{"compound": "rhombohedral B₂AsSb", "space_group": "No. 160", "system": "uniaxial [0001] strain of -3%", "method": "DFT-PBEsol", "unit-cell parameter a [Å]": 3.559, "lattice parameter c [Å]": 16.86, "crystallographic density Dx [g/cm^3]": 5.879, "average nearest-neighbour interatomic distance [Å]": 2.096, "smallest first-neighbour distance of antimony [Å]": 2.191, "longest Sb bond length in the first coordination shell [Å]": 2.221}
{"compound": "trigonal GaBP₂", "space_group": "No. 156", "method": "WC", "remark": "doubtful: the gap is so narrow that the bands may be inverted", "electron effective mass [m0]": 0.32}
{"compound": "rhombohedral WSeTe", "space_group": "No. 160", "method": "PBE+D3(BJ)", "crystallographic density Dx [g/cm^3]": 9.791, "average nearest-neighbour interatomic distance [Å]": 2.605, "unit-cell parameter a [Å]": 3.395, "lattice parameter c [Å]": 19.90, "mean distance between the tungsten site and the 6 closest atoms [Å]": 2.633}
{"compound": "w-AlN", "system": "P = 20 GPa", "expt.": "AlN (wurtzite, P63mc) at ambient pressure: band gap 6.2 eV (298 K)", "method": "PBE0", "computed band gap Eg [eV]": 7.06}